DFT results

* In5N2As2Sb (Cm): GGA-PBEsol formation energy 0.07 eV/atom
* W-Ru-Zn compound WRu2Zn (Fm-3m, #225): r2SCAN-L (remark: doubtful: it includes the strain energy of another functional's geometry) formation energy -0.14 eV/atom
* BeZn4S3Te2 (R3m, #160): GGA-PBEsol formation energy -0.56 eV/atom
* Mo-Ir-Rh-Ga compound MoIr4Rh2Ga (P4/mmm, #123): PET-MAD-S 1.6 (machine-learned potential) formation energy -0.32 eV/atom
* vanadium tungsten aluminum carbide (V3WAl2C2) (P3m1, #156): TM (remark: doubtful: it includes the strain energy of another functional's geometry) formation energy -0.46 eV/atom
* Li2H6PtO6 (P-3): r2SCAN+D3(BJ) formation energy -1.28 eV/atom
* Y-Rh-Au compound Y5RhAu4 (P4/mmm, #123): vdW-DF (remark: doubtful: it includes the strain energy of another functional's geometry) formation energy -0.90 eV/atom
* Ga2Al2Sb3P (Pm): r²SCAN (remark: doubtful: it includes the strain energy of another functional's geometry) formation energy -0.31 eV/atom